| compound | case | theory | remark | work function Φ [eV] |
|---|---|---|---|---|
| ScSbSe2Te | sheet, bilayer, parallel stacking, Te above subsurface Se | LDA+SOC | doubtful | 4.16 |
| tantalum disulfide | sheet, untwisted bilayer, S over a subsurface S site of the other layer | r2SCAN+rVV10 | - | 5.15 |
| HfSeTe | sheet, bilayer, parallel stacking, Te over Se | DFT (PBE) | doubtful | 4.83 |
| niobium disulfide | sheet | PBE+D3(BJ) | - | 6.04 |
| carbon | sheet, parallel-stacked bilayer with C in the hollow position | r2SCAN+rVV10 | doubtful | 4.32 |
| MoSTe | sheet, bilayer, parallel stacking, Te over S | r2SCAN+rVV10 | doubtful | 6.04 |
| HfSTe | sheet, bilayer, one layer rotated by 180°, Te directly above S | PBE+D3(BJ) | doubtful | 4.82 |
| InPN2 | sheet, two monolayers stacked with a 180° twist, nitrogen over hollow sites | DFT-LDA | doubtful | 4.40 |
| ZrSeTe | sheet, parallel-stacked bilayer, Se on top of Se | DFT-LDA | doubtful | 5.17 |
| PtClBr | sheet | PBE+D3(BJ) | doubtful | 5.22 |
| Si | sheet, two layers, parallel, Si over a hollow | r2SCAN+rVV10 | - | 5.06 |